{"formula": "one He atom on free-standing monolayer 1H-WSe2 with one Se vacancy in the upper face", "xc": "r2SCAN+rVV10", "zero-point energy correction at the permeation transition state relative to the free gas [eV]": 0.107}